DFT results

crystal	symmetry	system	measured	theory	result
Na2ScGaS4	I-4	-	-	G0W0+BSE	binding energy of the lowest zero-momentum exciton 0.766 eV; first bright exciton energy E<sub>X</sub> 3.972 eV; refractive index at 589 nm including excitonic effects 2.127
α-cristobalite SiO<sub>2</sub>	P4<sub>1</sub>2<sub>1</sub>2	-	refractive index 1.48 (low (α) cristobalite, at 589 nm, mean index); SiO2 (α-quartz, P3121): exciton binding energy 0.6 eV (single crystal, approximate, absorption edge minus first exciton peak)	G0W0+BSE	binding energy of the lowest zero-momentum exciton 1.299 eV; refractive index at 589 nm including excitonic effects 1.474
cubic BaTeF<sub>6</sub>	Fm-3m	-	-	HSE06+BSE	binding energy of the lowest zero-momentum exciton 1.856 eV; first bright exciton energy E<sub>X</sub> 3.814 eV; refractive index at 589 nm including excitonic effects 1.587
cubic GaAgCs2F6	Fm-3m, #225	-	-	HSE06+BSE	binding energy of the lowest zero-momentum exciton 2.163 eV; refractive index at 589 nm including excitonic effects 1.609
Ag2PbCdCl6	R3	-	-	HSE06+BSE	binding energy of the lowest zero-momentum exciton 0.767 eV; refractive index at 589 nm including excitonic effects 2.152
Ag3TaSSe3	R3m	-0.75% biaxial strain in the (0001) plane	-	HSE06+BSE	binding energy of the lowest zero-momentum exciton 0.640 eV; first bright exciton energy E<sub>X</sub> 2.520 eV
SeOF2	Pca21	at 2 GPa	-	G0W0+BSE	binding energy of the lowest zero-momentum exciton 1.203 eV; first bright exciton energy E<sub>X</sub> 5.352 eV; refractive index at 589 nm including excitonic effects 1.779
orthorhombic potassium titanium oxide (K<sub>2</sub>TiO<sub>3</sub>)	Imm2	-	-	HSE06+BSE	binding energy of the lowest zero-momentum exciton 1.649 eV; first bright exciton energy E<sub>X</sub> 3.480 eV; refractive index at 589 nm including excitonic effects 1.947
monoclinic cadmium gold fluoride (CdAu<sub>2</sub>F<sub>8</sub>)	C2/m	-	-	HSE06+BSE	binding energy of the lowest zero-momentum exciton 3.417 eV
cubic barium titanium tin oxide (Ba<sub>2</sub>TiSnO<sub>6</sub>)	Fm-3m	-	-	HSE06+BSE	binding energy of the lowest zero-momentum exciton 0.736 eV; refractive index at 589 nm including excitonic effects 2.289
AlPS4	I-4	-	-	HSE06+BSE	binding energy of the lowest zero-momentum exciton 0.531 eV; refractive index at 589 nm including excitonic effects 2.438
orthorhombic CBrN	Pmmn	under an applied pressure of 4 GPa	-	HSE06+BSE	binding energy of the lowest zero-momentum exciton 1.520 eV; first bright exciton energy E<sub>X</sub> 4.745 eV; refractive index at 589 nm including excitonic effects 1.969
trigonal thallium zirconium fluoride (Tl<sub>2</sub>ZrF<sub>6</sub>)	P-3m1	under an applied pressure of 5 GPa	-	HSE06+BSE	binding energy of the lowest zero-momentum exciton 0.819 eV; first bright exciton energy E<sub>X</sub> 5.255 eV; refractive index at 589 nm including excitonic effects 1.994
tetragonal ordered Rb<sub>0.5</sub>Li<sub>0.5</sub>Cl	P4/nmm	+2.4% strain along [001], no Poisson relaxation	-	HSE06+BSE	binding energy of the lowest zero-momentum exciton 0.877 eV; first bright exciton energy E<sub>X</sub> 5.437 eV; refractive index at 589 nm including excitonic effects 1.738
MgCa2F6	P-31m	+1.5% uniaxial strain along [0001]	-	HSE06+BSE	binding energy of the lowest zero-momentum exciton 1.540 eV; first bright exciton energy E<sub>X</sub> 7.546 eV; refractive index at 589 nm including excitonic effects 1.509
Rb2MgHgF6	Fm-3m	-	-	HSE06+BSE	binding energy of the lowest zero-momentum exciton 1.716 eV; refractive index at 589 nm including excitonic effects 1.637